First-principles data

Al(CH3)I2(ads) → Al(CH3)I(ads) + I(ads) on the Mo(110) surface by rev-vdW-DF2 (remark: this method missed its lab check; the path may not begin at the reactant's pose) → E_TS relative to the gas-phase reactant -0.92 eV
the gas-phase ion-pair formation e⁻ + InH3(OMe2) → InH2(OMe2)⁺ + H⁻ + e⁻ by PBE0-D3(BJ)//ωB97X-D3(BJ) (remark: not checked against measurements) → minimum energy thermochemically required for the reaction at 0 K 8.00 eV
OH-terminated amorphous Al2O3 (7.2 OH nm⁻²), Si atom (in C2H6ClSi; bonded to 2 C and Cl, and to O of the surface) of reacted SiMe2Cl2 (split into C2H6ClSi (on O) and Cl (with no bond to the surface)), 0.90 nm⁻² coverage by r2SCAN+rVV10 (remark: one small patch, and a learned potential made the glass; the surface is metastable, as it has a lower form; other products may be lower) → shortest Si-C bond distance 1.84 Å, largest bonded Si–C distance 1.85 Å, interatomic distance between bonded Si and Cl atoms 2.06 Å, bond length between adsorbate Si and surface O 1.70 Å, z − z(top heavy atom of the adsorbate-free surface) 0.7 Å
vapor-phase addition reaction between Ta((CH3)3CN)(N(CH3)2)3 and CH3OH that yields Ta((CH3)3CNH)(N(CH3)2)3(CH3O) by transition-state theory with Eckart tunneling on ωB97M-V//ωB97X-D3(BJ) (remark: not checked against measurements; may be far slower at low pressure) → log10 k at 100 °C (high-pressure limit, k in cm³ molecule⁻¹ s⁻¹) -15.3, log10 k at 200 °C (high-pressure limit, k in cm³ molecule⁻¹ s⁻¹) -15.1, log10 k at 300 °C (high-pressure limit, k in cm³ molecule⁻¹ s⁻¹) -15.0, log10 k at 400 °C (high-pressure limit, k in cm³ molecule⁻¹ s⁻¹) -14.9